We ran DFT (r2SCAN) on Zn substituting for In in In2SbAs (space group P-4m2) (25% Zn) and found that its a-axis lattice constant is 4.312 Å, its length of lattice vector c is 6.409 Å, its average distance from the dopant site to its 4 nearest neighbors is 2.554 Å and its volumetric strain based on volume per atom is -6.333 %.

When an As-on-S substitution (As_S) (site 5 of 6) in NbSnS3Se (space group Cm) (1 in 18) is calculated with r²SCAN+D3(BJ), the a-axis lattice constant is 13.51 Å, the unit cell dimension b is 3.588 Å, the length of lattice vector c is 13.08 Å, the average distance from the dopant site to its nearest neighbor is 2.475 Å and the volumetric strain based on volume per atom is -0.504 %.

We ran DFT-PBE on a Bi-on-Ge substitution (Bi_Ge) in A15 Nb3Ge (1 in 8) and found that its a-axis lattice constant is 5.187 Å, its average distance from the dopant site to its 12 nearest neighbors is 2.989 Å and its volumetric strain based on volume per atom is 1.702 %.

When a Si-on-In substitution (Si_In) in corundum-type In2O3 (space group R-3c) (25% Si) is calculated with DFT-PBEsol, the a-axis lattice constant is 5.355 Å, the average distance from the dopant site to its 6 nearest neighbors is 1.838 Å and the volumetric strain based on volume per atom is -7.058 %.

When a Pt-on-Co substitution (Pt_Co) in HfCo2 (space group Fd-3m) (1 in 16) is calculated with DFT-PBEsol, the a-axis lattice constant is 6.809 Å, the average distance from the dopant site to its 6 nearest neighbors is 2.486 Å and the volumetric strain based on volume per atom is 2.332 %.

We ran DFT-PBE on Zn substituting for In in InAlPSb (space group Pmm2) (1 in 8) and found that its a-axis lattice constant is 4.143 Å, its unit cell dimension b is 4.306 Å, its length of lattice vector c is 6.161 Å, its average distance from the dopant site to its 4 nearest neighbors is 2.556 Å and its volumetric strain based on volume per atom is -1.713 %.

We ran DFT-PBE on a Se-on-As substitution (Se_As) in ordered AlP0.5As0.25Sb0.25 (space group Pm) (1 in 4) and found that its a-axis lattice constant is 7.016 Å, its unit cell dimension b is 4.055 Å, its length of lattice vector c is 7.054 Å, its average distance from the dopant site to its 4 nearest neighbors is 2.576 Å and its volumetric strain based on volume per atom is 0.190 %.

When an Al-on-Si substitution (Al_Si) in WGeSi (space group I4mm) (1 in 9) is calculated with DFT-PBEsol, the a-axis lattice constant is 3.259 Å, the length of lattice vector c is 8.043 Å, the average distance from the dopant site to its 10 nearest neighbors is 2.684 Å and the volumetric strain based on volume per atom is 0.499 %.

When a Cu-on-Cd substitution (Cu_Cd) in ordered Cd0.5Hg0.5Se0.5Te0.5 (space group P3m1) (1 in 9) is calculated with DFT-PBEsol, the a-axis lattice constant is 4.421 Å, the length of lattice vector c is 7.290 Å, the average distance from the dopant site to its 4 nearest neighbors is 2.501 Å and the volumetric strain based on volume per atom is -2.000 %.

We ran DFT-PBEsol on a P-on-Si substitution (P_Si) in Sr2Si (space group Pnma) (25% P) and found that its a-axis lattice constant is 7.958 Å, its unit cell dimension b is 5.039 Å, its length of lattice vector c is 9.473 Å, its average distance from the dopant site to its 9 nearest neighbors is 3.356 Å and its volumetric strain based on volume per atom is -1.425 %.

When a Zn-on-Ga substitution (Zn_Ga) (site 2 of 2) in InGa2BP4 (space group Pmm2) (12.5% Zn) is calculated with DFT (r2SCAN), the a-axis lattice constant is 3.694 Å, the unit cell dimension b is 3.714 Å, the length of lattice vector c is 11.09 Å, the average distance from the dopant site to its 4 nearest neighbors is 2.313 Å and the volumetric strain based on volume per atom is -0.451 %.

When a Ga-on-Si substitution (Ga_Si) (8-fold site) in PdNiSi2 (space group P2_1/m) (25% Ga) is calculated with DFT-PBE, the a-axis lattice constant is 5.575 Å, the unit cell dimension b is 3.284 Å, the length of lattice vector c is 6.095 Å, the average distance from the dopant site to its 8 nearest neighbors is 2.574 Å and the volumetric strain based on volume per atom is 1.888 %.